First-principles data

- clean m-HfO₂(-111), surface Hf atom (bonded to 5 O, and to O of the adsorbate; 1.1 Å below the adsorbate-free surface's top heavy atom) beside intact adsorbed EtCOOH, coverage 0.76 per nm²: HSE06 ΔSCF on r2SCAN+rVV10 geometries (remark: its lab check passed, but had no case like this; its calibration, in a metal, may not carry over; at best metastable, as a reacted form is lower; a bond of the surface opens; less sure for a transition metal in a compound) core-level Hf 4f7/2 binding energy (from the vacuum level of the adsorbate-free surface, calibrated to one measured line) 21.45 eV